DFT results

At the r2SCAN+rVV10 level, the etch step *Pd + *F → PdF(g) (the Pd is an adatom, and takes F from the terrace) on Pd(111) at a terrace loading of 1.0 F/nm² (1.05 nm² cell) (remark: r2SCAN+rVV10's magnetism here may be an artefact) shows a Bader charge of the reacting F atom at the transition state of -0.67 e.